First-principles data

Task: estimate the r2SCAN result for ordered CdSe₀.₅Te₀.₅ [R3m].
Answer: volume 32.0 Å³/atom